compound	space group	system	theory	remark	ionization potential [eV]
(100) BeZn<sub>2</sub>SSe<sub>2</sub> surface	Imm2	7.6 Å thick film	sX-LDA	-	6.52
TlMnVCl6	P312	(11-20) surface, 6.3 Å film	GGA-PBEsol	-	5.55
ZrSn2S5Se	Cm	sheet, 1 layer	r2SCAN+D3(BJ)	-	6.48
ordered Hf<sub>0.8</sub>Zr<sub>0.2</sub>Se<sub>2</sub>	C2/m	2D slab, 2 monolayers	TM	-	5.63
Ti3Pt2NiSi3	Imm2	(010) surface, 12.2 Å film	BEEF-vdW	-	4.55
Sn<sub>2</sub>ZrF<sub>8</sub>	C2/m	2D slab, 1 monolayer	SCAN+rVV10	-	6.93
(010) AgCdInSe<sub>3</sub> surface	Cm	6.4 Å thick film	vdW-DF3-opt2	-	5.63
Pb7Se6Te	C2/m	(001) surface, 9.6 Å film	GGA-PBEsol	-	4.49
ordered GeSe<sub>0.5</sub>Te<sub>0.5</sub>	Pmc2<sub>1</sub>	2D slab, 3 monolayers	HSE	doubtful: the cells may differ in a second way, such as a distortion that only some of them made, so their differences needn't come from the stated change	4.44
ordered Hf<sub>0.5</sub>Zr<sub>0.5</sub>SSe	Pm	2D slab, 2 monolayers	optB88-vdW	doubtful	6.19
(100) arsenopyrite-type FeAsSe surface	-	10.7 Å thick film	HSE	-	5.42
(001) Ba<sub>2</sub>NbN<sub>3</sub> surface	C2/c	6.6 Å thick film	GGA-PBEsol	-	3.56
(10-10) ScAgTe<sub>2</sub> surface	P-3m1	10.8 Å thick film	HSE	-	5.55
(11-20) ordered KHgAs<sub>0.5</sub>Sb<sub>0.5</sub> surface	P3m1	9.3 Å thick film	PBEsol+D3(BJ)	-	3.91
Na5InO4	Pmmn	(010) surface, 11.4 Å film	r2SCAN+rVV10	-	3.82
(110) InSnI<sub>3</sub> surface	C2/m	8.6 Å thick film	r²SCAN	-	5.70
(11-20) ordered CdSe<sub>0.75</sub>Te<sub>0.25</sub> surface	R3m	4.4 Å thick film	HISS	-	6.45
KNaSmTaO5	P4/nmm	(100) surface, 5.7 Å film	HSE12	-	6.34
(100) CaZrV<sub>2</sub>O<sub>8</sub> surface	I-4m2	3.5 Å thick film	r2SCAN+D3(BJ)-ATM	-	7.40
(100) SrAgTaS<sub>4</sub> surface	P2<sub>1</sub>/m	11.8 Å thick film	HISS+SOC	-	6.78
(110) ordered CdSe<sub>0.5</sub>Te<sub>0.5</sub> surface	I-42d	6.7 Å thick film	HSEsol	-	5.97
(001) Li<sub>4</sub>SeO<sub>5</sub> surface	C2/c	7.8 Å thick film	r²SCAN	-	5.69
(11-20) RaPbTeO<sub>6</sub> surface	P312	5.5 Å thick film	GAM	-	6.66
(010) AgCdGaTe<sub>3</sub> surface	Cm	8.9 Å thick film	r²SCAN	-	5.36
MnTe<sub>2</sub>S<sub>6</sub>	C2/m	2D slab, 2 monolayers	BEEF-vdW	-	5.87
HfW<sub>2</sub>O<sub>8</sub> (hafnium tungstate)	P-3m1	2D slab, 1 monolayer	HISS	-	10.90
(101) PtTe surface	P4<sub>2</sub>/mmc	10.2 Å thick film	r2SCAN+SOC	-	5.03
(010) Rb<sub>4</sub>Au<sub>2</sub>O surface	C2/m	4.3 Å thick film	HISS+SOC	-	3.07
CdC4N2H4Cl2	C2/m	(100) surface, 5.8 Å film	r2SCAN+SOC	-	6.60
BeZn4S5	I-4m2	(100) surface, 7.4 Å film	GGA-PBEsol	-	6.04
(11-20) MgYAlGe<sub>2</sub> surface	P3m1	4.2 Å thick film	DFT-LDA	-	4.36
(100) ordered Si<sub>0.5</sub>Ge<sub>0.25</sub>Sn<sub>0.25</sub> surface	Ama2	H-passivated thin film, t = 8.0 Å	TPSS	-	4.61